Ga8Se7S [P3m1], As substituting for Se (site 4 of 7), 4.76% As
functional: PBE+D3(BJ)
remark: doubtful
net μ_spin per cell: 0.123 Bohr magnetons
largest single-site spin moment (m_max): 0.020 Bohr magnetons

Al4TeSe2S [#156], germanium-on-aluminum substitution (site 4 of 4), at a (0001) biaxial strain of +0.75% (ordered structure's axes), site fraction 1/16
functional: LDA
remark: doubtful: the moment doesn't fit the electron count, so bands are partly filled on this k-mesh
net μ_spin per cell: 0.723 Bohr magnetons
largest single-site spin moment (m_max): 0.183 Bohr magnetons

MnCr2S4 [Fd-3m], neutral S interstitial, 28-atom cell
functional: PBE
net μ_spin per cell: 4 Bohr magnetons
largest single-site spin moment (m_max): 4.221 Bohr magnetons

InSb [P3m1], neutral In-on-Sb antisite, 36-atom cell
functional: PBE
remark: doubtful
net μ_spin per cell: 0.229 Bohr magnetons
largest single-site spin moment (m_max): 0.025 Bohr magnetons

HfZrO4 [#119], yttrium-on-zirconium substitution, dopant: Y, 20%
functional: PBEsol
net μ_spin per cell: 0.990 Bohr magnetons
largest single-site spin moment (m_max): 0.113 Bohr magnetons

pyrite-type PtP2 [Pa-3], neutral P vacancy, 24-atom cell
functional: PBEsol
remark: doubtful
net μ_spin per cell: 0.284 Bohr magnetons
largest single-site spin moment (m_max): 0.048 Bohr magnetons

Cu2ScGaO4 [#164], neutral gallium vacancy defect, 32-site supercell
functional: PBE
net μ_spin per cell: 3 Bohr magnetons
largest single-site spin moment (m_max): 0.219 Bohr magnetons

Li2TaNbS6 [Pmc21], W substituting for Ta, 1 in 4
functional: LDA
remark: doubtful
net μ_spin per cell: 0.111 Bohr magnetons
largest single-site spin moment (m_max): 0.027 Bohr magnetons

Ru2GeSi [P21], Co substituting for Ru (next to 3 Ge, 6 Ru and 4 Si), 1 in 16
functional: r²SCAN
remark: doubtful: the moment doesn't fit the electron count, so bands are partly filled on this k-mesh
net μ_spin per cell: 1.328 Bohr magnetons
largest single-site spin moment (m_max): 1.341 Bohr magnetons

Mg2CdSnO4 [#6], silver-on-magnesium substitution (site 1 of 2), 1 out of 8
functional: vdW-DF-cx
remark: doubtful
net μ_spin per cell: 0.424 Bohr magnetons
largest single-site spin moment (m_max): 0.055 Bohr magnetons

Mg2SiGeO6 [#8], neutral magnesium vacancy defect (6-fold site), 30-site supercell
functional: PBEsol
net μ_spin per cell: 2 Bohr magnetons
largest single-site spin moment (m_max): 0.530 Bohr magnetons

defect chalcopyrite CdGa2S4 [#82], neutral gallium vacancy defect (site 2 of 2), 35-site supercell
functional: PBE
net μ_spin per cell: 3 Bohr magnetons
largest single-site spin moment (m_max): 0.320 Bohr magnetons